Crystal	Symmetry	Theory	Result	lab value
AgAu2Sb	#26	HSE06	theoretical band-gap energy 0.0 eV	-
Au4SnSb3	Imm2	r²SCAN	stiffness coefficient c44 13.3 GPa; stiffness coefficient c55 16.6 GPa; stiffness coefficient c66 12.7 GPa	-
Al2S3	Fddd	r²SCAN	theoretical band-gap energy 2.0 eV	Al2S3 (α, P61): band gap = 4.1 eV (300 K)
Ta11O2	P1	r²SCAN	Ta 5d orbital occupancy per atom 3.9; occupied Ta 5d band center relative to the Fermi level -2.05 eV; O 2p orbital occupancy per atom 4.8; occupied O 2p band center relative to the Fermi level -8.26 eV	-
WS8Cl6	#2	HSE06	theoretical Eg (direct) 1.15 eV; theoretical E_gap with SO coupling 1.06 eV; theoretical minimum vertical band gap in the presence of SOC 1.06 eV	-
Sr2Ni2GeN	Immm	r²SCAN	strontium electric field gradient (Vzz) 6.88 ×10²¹ V/m²; strontium electric field gradient (EFG) asymmetry parameter 0.36; modulus of the strontium nuclear quadrupole coupling e²Qq/h 50.7 MHz; highest Sr NQR frequency 8.37 MHz; nickel electric field gradient (Vzz) -2.28 ×10²¹ V/m²; nickel electric field gradient (EFG) asymmetry parameter 0.58	-
KCuPO4	Pbca	r²SCAN	electron DOS mass mde 8.6 mₑ; effective density of states for electrons at T = 300 K 6.3e+20 per cm³; energy separation to the next conduction band of the same spin 0.00 eV; hole effective mass 16 mₑ; valence-band density-of-states effective mass 17 mₑ; effective valence band density of states (300 K) 1.7e+21 per cm³	-
Ba2PAt	#166	r2SCAN+rVV10 shifted to the HSE06 gap	long-wavelength index of refraction 2.39; ε_inf 5.69; real part of the complex refractive index at 589 nm 2.79; long-wavelength Δn 0.001; optical birefringence at 589 nm 0.073; direct absorption onset at α = 1 μm⁻¹ 1.99 eV	-
LaZrTaIr2	I-4m2	r²SCAN	ΔHf -0.8 eV per atom	-
Ir2Mg2B	#71	r²SCAN	CIE L* 66; redness (a*) 2; b* 5; C* 6	-
Sr4Pd3In	Pmm2	r²SCAN	Pd 4d orbital occupancy per atom 9.7; occupied Pd 4d band center relative to the Fermi level -2.56 eV; In 5s orbital occupancy per atom 1.6; occupied In 5s band center relative to the Fermi level -5.51 eV; In 5p orbital occupancy per atom 2.8; occupied In 5p band center relative to the Fermi level -1.64 eV	-
Ti4Ag3SrO12	#204	r²SCAN	first-neighbor distance r(Ti–O) 1.97 Å; first-neighbor distance r(Ag–O) 2.18 Å; first-neighbor distance r(Sr–O) 2.66 Å	-
Al3Zn2Ca2	#12	r²SCAN	incompressibility 56 GPa	-
Ga2ZnCuLi4	#115	r²SCAN	Ga 4p orbital occupancy per atom 3.2; occupied Ga 4p band center relative to the Fermi level -2.13 eV	-
MnV3Hf2	#166	r²SCAN	magnetization 0.20 T; spin polarization at the Fermi level -66 %	-
Rh3Ba2	#164	r2SCAN+rVV10	bulk modulus (K) 16.4 GPa	-
KRhS2O8	#12	r²SCAN	ΔHf -1.5 eV per atom	-
Ta4Sb	#87	r²SCAN	bare plasma frequency ωpl 3.03 eV; RMS Fermi velocity 3.29 ×10⁵ m/s; λ × ρ0 18.7 ×10⁻¹⁶ Ω m²; minimum unscreened plasma frequency 2.24 eV; ħω_p (max) 4.19 eV; ρ0λ along the best axis 9.90 ×10⁻¹⁶ Ω m²	-
Ag6NiF8	R-3	r2SCAN+U	Curie-Weiss temperature θCW -0.38 K	-
C20H14ClN	#2	r2SCAN+rVV10 shifted to the HSE06 gap	long-wavelength index of refraction 1.89; ε_inf 3.58; real part of the complex refractive index at 589 nm 1.98; long-wavelength Δn 0.494; optical birefringence at 589 nm 0.606; Abbe number Vd 12	-
Zr2AlN	P63/mmc	r²SCAN	Bader volume averaged over Zr sites 14.7 Å³; Bader volume averaged over Al sites 24.0 Å³; Bader volume averaged over N sites 12.3 Å³	-
PtLi7O6	#146	r²SCAN	magnetic moment 0.1 μ_B/atom	-
Cs2PdN2O4Cl2	#2	r2SCAN shifted to the HSE06 gap	direct absorption onset at α = 1 μm⁻¹ 4.18 eV; theoretical onset–gap separation (E_onset − E_gap) 0.17 eV; direct absorption onset at α = 10 μm⁻¹ 4.27 eV; optical absorption coefficient for vertical transitions at a wavelength of 589 nm 0.00 per μm; η_max of an ideal 0.5 μm thick solar cell (direct transitions only) 0.0 %	-
Y2Rh4Ga3Al	P-4m2	r²SCAN	unscreened plasma energy of the conduction electrons 4.32 eV; lowest of the three principal unscreened plasma energies 3.67 eV; lowest bulk plasmon energy 13.74 eV; LSPR quality factor −ε′/ε″ (λ = 633 nm) 0.24; opaque-surface solar absorptance α_sol 38 %; daylight transmission at 10 nm thickness 27 %	-